monoclinic Pt2LiAg3H4 (No. 5) / DFT-LDA (remark: doubtful: the cell and its end members may not have kept one structure) / ΔE_mix vs. Immm PtAg2H2 and Immm PtLi2H2: 5.974 meV/atom